Computed values

| Crystal | Space group | Case | Method | Remark | Result |
|---|---|---|---|---|---|
| Pt$_{5}$SnP (platinum tin phosphide) | P4/mmm | r2SCAN structure | DFT-PBEsol | the lattice has imaginary phonons at 295 K in one or more functionals | (ρ₀λ)_a, constant mean free path 20.1 ×10⁻¹⁶ Ω m²; ρ₀λ product along c (constant mean free path approximation) 13.8 ×10⁻¹⁶ Ω m²; resistivity × mean free path (constant MFP, based on direction-averaged conductivity) 17.5 ×10⁻¹⁶ Ω m² |
| reaction SnCl$_{4}$(OH$_{2}$)(g) → SnCl$_{3}$(OH$_{2}$)(g) + Cl(g) | - | - | PBE0-D3(BJ)//ωB97X-D3(BJ) | not checked against measurements | bond dissociation energy at 0 K 3.37 eV |
| amorphous SiO$_{2}$ with a surface fluorine density of 4.1 nm⁻² | - | N atom (bonded to H and 2 C; donating an H bond to F) of intact adsorbed imidazole, coverage 0.69 per nm² | PBEsol ΔSCF on r2SCAN+rVV10 geometries | its lab check passed, but had no case like this; one small patch, and a learned potential made the glass; the surface is metastable, as it has a lower form | N 1s core-level binding energy (CLBE, from the surface's pre-adsorption vacuum level, aligned to one measured peak) 407.76 eV |
| cassiterite (tin dioxide) | - | gallium atom occupying a tin lattice site (Ga$_{\mathrm{Sn}}$), charge -1, no free-carrier scattering, 1e20 defects/cm³ | HSE06 (partly with r2SCAN force constants) + T-matrix and Boltzmann transport | the same calculation in r2SCAN missed its lab check on dopants that give free carriers; the defect's scattering is probably a little low | mean phonon scattering rate at 1.5 THz due solely to defect-induced IFC changes 0.28 ns⁻¹; mean phonon scattering rate at 2 THz due solely to defect-induced IFC changes 0.93 ns⁻¹; mean phonon scattering rate at 3 THz due solely to defect-induced IFC changes 7.9 ns⁻¹; mean phonon scattering rate at 4 THz due solely to defect-induced IFC changes 31 ns⁻¹; mean phonon scattering rate at 6 THz due solely to defect-induced IFC changes 33 ns⁻¹; mean phonon scattering rate at 8 THz due solely to defect-induced IFC changes 44 ns⁻¹ |
| gaseous Rh(hfac)(C2H4)⁺ | - | doublet, cation of: (ethylene)(hexafluoroacetylacetonato)rhodium | ωB97X-D3(BJ) | - | zero-point vibrational energy 3.363 eV |
| gas-phase dissociation SiH2Ph → SiHPh + H | - | - | PBE0-D3(BJ)//ωB97X-D3(BJ) | not checked against measurements | bond dissociation energy at 0 K 2.87 eV |
| ligand substitution reaction [In(H$_{2}$O)$_{6}$]³⁺ + C$_{7}$H$_{6}$N$_{2}$ → [In(C$_{7}$H$_{6}$N$_{2}$)(H$_{2}$O)$_{5}$]³⁺ + H$_{2}$O in water | - | ligand, in any protonation state: benzimidazole | PBE0-D3(BJ)/SMD//B3LYP-D4 with 12 explicit outer waters | the same calculation in ωB97M-V/SMD missed its lab check; the method's mean absolute error on like measurements is 2.2 log units | log10 of the complex formation constant at 25 °C 3.5 |
| an adlayer of chd on Al-terminated RuAl(100) | - | 1.07 nm² cell, chd: 1,3-cyclohexadiene | rev-vdW-DF2 | not checked against measurements | mean adsorption energy (per adsorbate, negative for favorable adsorption) at a surface density of 0.9 nm⁻² -1.75 eV; mean adsorption energy (per adsorbate, negative for favorable adsorption) at a surface density of 1.9 nm⁻² -1.79 eV; mean adsorption energy (per adsorbate, negative for favorable adsorption) at a surface density of 2.8 nm⁻² -1.79 eV |
| amorphous In-Ga-Zn-O (In:Ga:Zn = 1:2:1) | - | O atom (neighbours Ga at 1.89 Å (which has 4 O), Ga at 1.92 Å (3 O), Ga at 1.98 Å (5 O); 2.08 Å from the defect) at an O vacancy holding one H (charge -1; as H on metal; the missing O was bonded to 3 Ga; nearest metals Ga at 1.4 Å, Zn at 2.0 Å, Ga at 2.3 Å, Zn at 3.0 Å and Ga at 3.2 Å) | LAK on r2SCAN geometries | such values missed their lab check; a learned potential made the glass; metals trap two of the electrons, and in HSE06 such forms are almost never as stable as charge +1 | ¹⁷O quadrupolar coupling constant C_Q 5.08 MHz; electric-field-gradient (EFG) asymmetry η 0.55 |
| amorphous Ta$_{2}$O$_{5}$ with an areal OH density of 4.7 groups/nm² | - | reaction O-H* + AlMe2Cl → O-AlMeCl* + CH4 (first ligand exchange), 1.27 nm² cell | HSE06-D3(BJ)//r2SCAN+rVV10 | not checked against measurements; includes a rearrangement after desorption; one patch of a glass that a learned potential made | E$_{des}$ of the gaseous product -0.72 eV |
| Pt-Al compound Pt$_{2}$Al | Pmma | r2SCAN structure, axes b < c < a | LAK | - | G/A (ballistic) across (111) 0.155 ×10¹⁵ S/m² |
| free pair of neutral helium and rubidium atoms | - | lowest electronic state found, positive if the Rb end is positive | scalar-relativistic r2SCAN | - | dipole moment at a separation of 2.2 Å -1.96 D; dipole moment at a separation of 2.4 Å -1.99 D; dipole moment at a separation of 2.6 Å -1.91 D; dipole moment at a separation of 2.8 Å -1.77 D; dipole moment at a separation of 3 Å -1.59 D; dipole moment at a separation of 3.25 Å -1.35 D |
| the gas-phase dissociative ionization e⁻ + GeMe(NH2)3 → Ge(NH2)3 + CH3⁺ + 2 e⁻ | - | - | PBE0-D3(BJ)//ωB97X-D3(BJ) | not checked against measurements | thermodynamic threshold (T = 0 K) 13.20 eV |
| Cu | Fm-3m | Re on Cu's site | RPBE | the same calculation in PBEsol missed its lab check | Ω$_{rel}$ 3.6 Å³; dE_f/dε for biaxial strain in the (111) plane, tension positive -36 meV/%; strain derivative of the defect formation energy under uniaxial tension along [100] -5 meV/% |
| bond scission of adsorbed BHCl$_{2}$ that gives BCl$_{2}$* and H* on rhodium (111) | - | - | rev-vdW-DF2 | this method missed its lab check | activation energy (E$_{a}$) relative to the adsorbed reactant state 0.05 eV; transition-state energy relative to the gas-phase reactant -1.71 eV |
| bond scission of adsorbed CH$_{2}$N that gives CH$_{2}$* and N* on molybdenum (110) | - | - | rev-vdW-DF2 | - | C–N distance in the transition state, breaking bond 2.00 Å; transition-state imaginary-mode wavenumber with immobile slab atoms, sign dropped 518 cm⁻¹; net QTAIM charge on the adsorbate in the transition state -1.44 e; zero-point vibrational energy correction to the forward reaction barrier -0.12 eV |
| bare Ru(0001) slab | - | surface Ru atom (bonded to 9 Ru, and to O of the adsorbate; 0.1 Å above the adsorbate-free surface's top heavy atom; one of 3 alike) beside intact adsorbed RuO4, coverage 0.99 per nm² | PBEsol ΔSCF on r2SCAN+rVV10 geometries | its lab check passed, but had no case like this; partly dissociated, with a bond stretched by over 18%; at best metastable, as a reacted form is lower | BE(Ru 3d5/2) relative to the Fermi edge with single-line experimental calibration 279.95 eV; ΔBE(Ru 3d5/2) vs. the substrate peak -0.04 eV |
| adsorbed SOCl$_{2}$ on clean Pnma NiSi(010), with b the shortest cell edge | - | coverage 0.89 per nm², intact | r2SCAN+rVV10 | not checked against measurements; the thin slab distorts; the surface is metastable, as it has a lower form; at best metastable, as a reacted form is lower in r2SCAN+rVV10 | E$_{slab}$+ads − E$_{slab}$ − E$_{ads}$,free -3.83 eV |
| gas-phase dissociative electron attachment e⁻ + Se(OEt) → Se⁻ + OEt | - | - | CCSD(T)//ωB97X-D3(BJ) | not checked against measurements; a structure keeps a stray imaginary mode | thermodynamic threshold (T = 0 K) 0.43 eV |
| hydrogen interstitial defect in a-In-Ga-O, In/Ga = 1/5 | - | 180-atom sample no. 5 | DFT-r2SCAN | a learned potential made the glass; not checked against measurements | average energy across every O site relative to the most stable form found, +1 charge state 0.84 eV; standard deviation of the energy over all O sites, charge +1 0.32 eV |
| reduced-density amorphous InGaZnO$_{4}$ (ρ = 5.24 g cm⁻³) | - | O atom (bonded to 1 In and 3 Zn; 3.10 Å from the defect) at an O vacancy holding one H (charge -1; as H on metal; the missing O was bonded to 1 Ga and 2 Zn; nearest metals Zn at 1.6 Å, Ga at 1.7 Å, Zn at 2.1 Å, Zn at 2.8 Å and Zn at 3.7 Å) | DFT-r2SCAN | not checked against measurements; a learned potential made the glass; it may ionize in a larger cell; metals trap two of the electrons, and in HSE06 such forms are almost never as stable as charge +1; without the cell's charged background, about 0.2 eV higher per unit of positive charge; with the core hole its sign may differ | initial-state contribution to the O 1s binding energy shift from the average over O atoms in the defect-free film -0.24 eV; initial-state ΔBE(O 1s) vs. the same atom without the defect -0.16 eV |
| the aqueous equilibrium [Ge(C6H4O2)(OH)2(H2O)] ⇌ [Ge(C6H4O2)(OH)3]⁻ + H⁺ | - | ligand, in any protonation state: catecholate | r2SCAN-D4/SMD//B3LYP-D4 with 12 explicit outer waters | the same calculation in ωB97M-V/SMD missed its lab check; the method's mean absolute error on like measurements is 2.6 log units | pKa value at 25 °C 1.2 |
| clean Co(0001) slab | - | etch step CHF3(g) → CHF2 (on 2 Co) + F (on 3 Co) (CHF3 breaking its C-F bond), 0.84 nm² cell | r2SCAN+rVV10 | - | zero-point correction to the activation barrier from the adsorbed state -0.11 eV; zero-point correction to the apparent activation barrier, measured from the separated reactants -0.10 eV; zero-point correction to the adsorption energy before reaction 0.01 eV; zero-point vibrational energy correction to the reaction energy, separated reactants to product -0.07 eV |
| Si–C bond cleavage by HF in the low-k organosilicate cluster model Si(OH)$_{2}$F-CH$_{3}$ in aqueous solution | - | 3 further explicit waters, etchant at 1 mol/L, associative path | PBE0-D3(BJ)/SMD//B3LYP-D4 | this method missed its lab check; the change with temperature is unreliable | base-10 logarithm of the per-bond Eyring rate in s⁻¹ at 80 °C and an etchant concentration of 1 mol L⁻¹ -10.6 |
| amorphous In-Ga-Zn-O (In:Ga:Zn = 1:3:6) | - | Zn atom (bonded to 4 O; 3.72 Å from the defect) at interstitial H (charge -1; as a hydroxyl; nearest metals Zn at 2.4 Å, Zn at 2.5 Å, Zn at 2.6 Å, Ga at 2.6 Å and Zn at 3.0 Å) | LAK on r2SCAN geometries | such values missed their lab check; a learned potential made the glass; metals trap two of the electrons, and in HSE06 such forms are almost never as stable as charge +1; includes a lasting rearrangement of the glass | ⁶⁷Zn quadrupolar coupling constant C_Q 23.6 MHz |
| a-Al$_{2}$O$_{3}$ slab with 7.2 surface OH per nm² | - | reaction O-H* + InMe3 → O-InMe2* + CH4 (InMe3 = trimethylindium), 1.11 nm² cell, gas at 10 Pa | transition-state theory on rev-vdW-DF2//r2SCAN+rVV10 | this method missed its lab check on sticking probabilities; includes a surface proton's move; one patch of a glass that a learned potential made; the slab has a lower form; with estimated vibrations | Arrhenius activation energy at 250 °C, relative to the adsorbed state 0.23 eV; log10 of the rate constant from the adsorbed state in s⁻¹ at 250 °C 10.8 |
| ZrSiO4 | I41/amd | Ga on Zr's site | DFT-HSE06 | the carriers may be the host's own; a charge may not be stable; a further charge may be stable; not checked against measurements | lowest charge state that is stable -3 e |
| wurtzite GaN | P63mc | Mo on Ga's site, charge +3 | r2SCAN + T-matrix | not checked against measurements; the defect's scattering is probably a little low; a weak resonance can come from the cell's size | resonant frequency of phonon–defect scattering 7.7 THz |
| the aqueous cleavage of the Al-N bond of Al(OH)2(H2O)-NHAl(OH)2(H2O) (a cluster model of AlN) by H2PO4⁻ | - | 3 further explicit waters, etchant at 1 mol/L, a path on which the metal first binds the new group | PBE0-D3(BJ)/SMD//B3LYP-D4 | this method missed its lab check; the metal has fewer neighbors than in many solids, so may react far more easily than its film; the metal may hold too few waters; ωB97M-V's barriers on metals are below measured ones; forms with a further bridge, which can be much lower, were left out | Gibbs energy of activation at 25 °C taken as the largest increase from the reactants or any preceding minimum 43.4 kJ mol⁻¹; base-10 logarithm of the per-bond Eyring rate in s⁻¹ at 25 °C and an etchant concentration of 1 mol L⁻¹ 5.2 |
| cubic Sc2O3 | Ia-3 | vacancy of Sc next to interstitial H, in its lowest form at each charge | DD-r2SCAN | not checked against measurements | lowest eigenvalue of the elastic dipole tensor in charge state -2, with the Fermi level at the VBM (positive for lattice expansion) 2.1 eV; middle eigenvalue of the elastic dipole tensor, charge state -2, E$_{F}$ at the valence band maximum (positive for lattice expansion) 7.8 eV; largest principal elastic dipole component, q = -2, Fermi level referenced to and set at the VBM (positive sign for lattice dilation) 8.1 eV |
| amorphous In-Ga oxide (In:Ga = 3:1) | - | O atom (bonded to 3 In and 1 Ga; 3.95 Å from the defect) at interstitial H (charge -1; as H on metal; nearest metals In at 1.8 Å, In at 1.9 Å, Ga at 2.8 Å, Ga at 3.2 Å and In at 3.5 Å) | DFT-r2SCAN | such values missed their lab check; a learned potential made the glass; usually not the lowest form at this charge | ¹⁷O quadrupolar coupling constant C_Q 2.51 MHz; electric-field-gradient (EFG) asymmetry η 0.24 |
| isolated Cu adatom on W(110) with 25% Ge in the top layer | - | - | r2SCAN+rVV10 | the added element's arrangement is assumed | ΔE for adatom–surface atom exchange -0.373 eV |